First-principles data

Task: estimate the r²SCAN result for an O atom (bonded to 2 In and 1 Zn; 3.65 Å from the defect) at an O vacancy (charge 0; the missing O was bonded to 1 In, 1 Ga and 1 Zn; nearest metals Zn at 1.7 Å, In at 1.7 Å, Ga at 2.8 Å, In at 3.1 Å and Ga at 3.3 Å) in amorphous InGaZnO4 with a low mass density of 5.24 g cm⁻³ (remark: such values missed their lab check; a learned potential made the glass; the sign means little, as η is near 1).
Answer: nuclear quadrupole coupling constant C_Q of ¹⁷O 4.46 MHz and EFG asymmetry parameter η 0.91